Calculated properties

[r2SCAN+rVV10] AuCsCl2 (P63/mmc, No. 194): field gradient Vzz (Au) = -41.1 ×10²¹ V/m², field gradient's asymmetry (Au) = 0.00
[r2SCAN] InMgBa2 (Cmcm, No. 63): field gradient Vzz (Ba) = 3.85 ×10²¹ V/m², field gradient's asymmetry (Ba) = 0.55, quadrupole coupling size (Ba) = 22.0 MHz, highest NQR line (Ba) = 11.5 MHz, field gradient Vzz (Mg) = -1.70 ×10²¹ V/m², field gradient's asymmetry (Mg) = 0.61
[r2SCAN+rVV10] AuAsTe2 (P2, No. 3): field gradient Vzz (Au) = -41.4 ×10²¹ V/m², field gradient's asymmetry (Au) = 0.38, quadrupole coupling size (Au) = 547 MHz, highest NQR line (Au) = 280 MHz
[r2SCAN] Zn9Ir4Ti11 (Cmmm, No. 65): field gradient Vzz (Ir) = -19.5 ×10²¹ V/m², field gradient's asymmetry (Ir) = 0.43, quadrupole coupling size (Ir) = 385 MHz, highest NQR line (Ir) = 198 MHz
[r2SCAN] La5AuIn2 (Pbam): field gradient Vzz (Au) = -10.9 ×10²¹ V/m², field gradient's asymmetry (Au) = 0.74, quadrupole coupling size (Au) = 144 MHz, highest NQR line (Au) = 78.2 MHz
[r2SCAN] KHgF4 (I4/mcm): field gradient Vzz (Hg) = 25.5 ×10²¹ V/m², field gradient's asymmetry (Hg) = 0.39
[r2SCAN] Ga3PtRu2 (Cmmm, No. 65): field gradient Vzz (Ru) = 0.33 ×10²¹ V/m², field gradient's asymmetry (Ru) = 0.47, quadrupole coupling size (Ru) = 3.68 MHz, highest NQR line (Ru) = 1.06 MHz, field gradient Vzz (Pt) = 15.6 ×10²¹ V/m², field gradient's asymmetry (Pt) = 0.44
[r2SCAN] Pt2RuTa (P4/mmm, No. 123): field gradient Vzz (Ta) = 1.69 ×10²¹ V/m², quadrupole coupling size (Ta) = 130 MHz, highest NQR line (Ta) = 27.8 MHz
[r2SCAN] Ir2MoNb (P4/mmm, No. 123): field gradient Vzz (Mo) = 1.00 ×10²¹ V/m², quadrupole coupling size (Mo) = 0.532 MHz, highest NQR line (Mo) = 0.160 MHz, field gradient Vzz (Ir) = 3.27 ×10²¹ V/m², field gradient's asymmetry (Ir) = 0.64
[r2SCAN] CuPt2Sc (P4/mmm, No. 123): field gradient Vzz (Pt) = 20.2 ×10²¹ V/m², field gradient's asymmetry (Pt) = 0.63
[r2SCAN] PdPtZn2 (P4/mmm): field gradient Vzz (Pt) = 14.6 ×10²¹ V/m², field gradient's asymmetry (Pt) = 0.00
[r2SCAN] Pt2Rh3Y8 (Cmmm, No. 65): field gradient Vzz (Pt) = -7.95 ×10²¹ V/m², field gradient's asymmetry (Pt) = 0.04
[r2SCAN] InPtPdY (P-3m1, No. 164): field gradient Vzz (Pt) = -9.17 ×10²¹ V/m², field gradient's asymmetry (Pt) = 0.00
[r2SCAN] LaYIr2Ge4 (Immm): field gradient Vzz (Ir) = -16.3 ×10²¹ V/m², field gradient's asymmetry (Ir) = 0.72, quadrupole coupling size (Ir) = 323 MHz, highest NQR line (Ir) = 175 MHz
[r2SCAN] Ir2Ge3 (R-3c, No. 167): field gradient Vzz (Ir) = -24.1 ×10²¹ V/m², field gradient's asymmetry (Ir) = 0.00, quadrupole coupling size (Ir) = 476 MHz, highest NQR line (Ir) = 238 MHz
[r2SCAN] Pt2PdIrBa8 (Cmmm, No. 65): field gradient Vzz (Pt) = 5.33 ×10²¹ V/m², field gradient's asymmetry (Pt) = 1